DFT results

crystal & system & method & remark & result \\
\hline
one P atom on free-standing monolayer 1H-WS2 with two S vacancies, one in each face and as close as they can be & - & rev-vdW-DF2 on r²SCAN+rVV10 geometries & barely checked against measurements & adsorption energy at the most favorable site (isolated-atom reference, positive if exothermic) 4.45 eV; deepest-site energy with respect to the adsorbed atom on the undefected layer -3.70 eV \\
amorphous SiO$_2$ sandwiched between TaN(001) electrodes with 4.0 additional O atoms/nm² & Ta atom (bonded to 1 O at 2.04 Å and 5 N at 2.07 to 2.31 Å; bonded to the added O; 2.1 Å into the electrode from the electrode's outer plane) at interstitial O (3.3 Å into the electrode from the electrode's outer plane) in a stack & LAK ΔSCF on r²SCAN geometries & atoms' shifts narrowly missed their lab check; one small model of the interface; includes a wider rearrangement of the stack & Ta 4f core-level shift relative to the free TaF$_5$ molecule (solid BE from E$_F$, molecular BE from E$_{vac}$) -11.64 eV; ΔBE of Ta 4f (reference: mean line inside the electrode, defect absent) 0.09 eV \\
elementary step SiHN(CH$_3$)$_2$* → SiN(CH$_3$)$_2$* + H* at the Si/Ti-terminated (0001) surface of Ti$_5$Si$_3$ & - & RPBE//rev-vdW-DF2 & the program warned about an electronic state; the barrier may be too low, as DFT didn't follow the whole path & barrier height from the adsorbed reactant to the transition state 0.77 eV \\
short-circuited RhAl/PbZr$_{0.5}$Ti$_{0.5}$O$_3$/RhAl (001) heterostructure with Rh-terminated RhAl and with PbZr$_{0.5}$Ti$_{0.5}$O$_3$ in the tetragonal P4mm phase & 17 cation planes thick, ending in PbO, ordered alloy, CsCl-type RhAl strained to fit the film, abrupt single-domain model & PBEsol on r²SCAN+rVV10 geometries & the same calculation in HSE06 missed its lab check; the electrode is strained by up to 5.2% & electron Schottky barrier height with polarization pointing away from the interface 1.25 eV; Φ$_n$ (P pointing toward the interface) 0.79 eV; φ$_{Bp}$ at the interface where P points from the electrode into the film 1.15 eV; hole SBH at the interface on the head side of the polarization vector 1.61 eV \\
gas-phase dissociative electron attachment e⁻ + SbMe2(NiPr2) → SbMe(NiPr2) + CH3⁻ & - & r²SCAN-D4//ωB97X-D3(BJ) & not checked against measurements & reaction threshold energy from thermochemistry at 0 K 2.33 eV \\
clean GaAs(110) surface & reaction PH3(g) → PH2* + H* (dissociative adsorption; PH2 goes to the Ga atom and H to the Bi atom) at two bonded surface atoms (bare Ga and bare Bi), A = 1.35 nm² per surface cell & r²SCAN+rVV10 & - & transition-state Bader charge of the reacting Bi atom -0.08 e; transition-state Bader charge of the reacting Ga atom 0.69 e; transition-state Bader charge of the reacting P atom 0.82 e; transition-state Bader charge of the reacting H atom -0.19 e \\
the reaction AlH(CH3)2* → AlH(CH3)* + CH3* on Al/Ir-terminated IrAl(110) precovered with 15.6 Ir per nm² & 1.02 nm² cell & r²SCAN+rVV10//rev-vdW-DF2 & the same calculation in rev-vdW-DF2 missed its lab check on clean surfaces' barriers; the clean surface was searched harder than the layer; the clean surface's value is doubtful; further bonds break past the saddle & coverage-induced shift of the transition-state energy from its clean-surface value, both relative to the gas phase -0.43 eV \\
cubic diamond (carbon) & Na interstitial (Na$_\text{i}$), net charge -1 per defect, number density 1 x 10^20/cm^3, scattering by free charge carriers excluded & HSE06 (partly with r²SCAN force constants) + T-matrix and Boltzmann transport & the same calculation in r2SCAN missed its lab check on dopants that give free carriers; from a small supercell, whose images affect the defect strongly & lattice thermal conductivity reduction at 300 K 78 %; excess thermal resistivity at 300 K 1.3 m K/kW \\